Computed values

## trigonal Bi2In2Au3AgSn2 [P3m1]
DFT (PBEsol) results
formation enthalpy: 0.0 eV/atom

## tetragonal AlInTi2 [P4/mmm]
DFT (r2SCAN) results
formation enthalpy: -0.4 eV/atom

## monoclinic SnZnSiO5 [C2/c]
SevenNet-0 (machine-learned potential) results
formation enthalpy: -2.0 eV/atom

## hexagonal Cu3Zr [P63/mmc]
PET-MAD-S 1.6 (machine-learned potential) results
formation enthalpy: -0.1 eV/atom

## BaSr3La2O6 [C2]
DFT (r2SCAN) results
formation enthalpy: -3.0 eV/atom

## Sc5SiSe2S3 [C2/m]
DFT (r2SCAN) results
formation enthalpy: -1.9 eV/atom

## monoclinic GaAgP2S6 [C2], two-dimensional crystal, 1 layer thick
rVV10 results
formation enthalpy: -0.3 eV/atom

## Ir4CuAl5 [P4/mmm]
r2SCAN+D3(BJ) results
formation enthalpy: -0.9 eV/atom

## tetragonal IrHf4As [P4/mcc]
DFT (r2SCAN) results
formation enthalpy: -0.8 eV/atom

## cubic CuBaAs [P213]
PET-OMAD-S+D3(BJ) (machine-learned potential) results
formation enthalpy: -0.7 eV/atom

## hexagonal La2RbCsO4 [P-6m2]
DFT (PBEsol) results
formation enthalpy: -2.6 eV/atom

## orthorhombic ZnCu2SiSe2Te2 [Fmm2]
DFT (r2SCAN) results
formation enthalpy: -0.3 eV/atom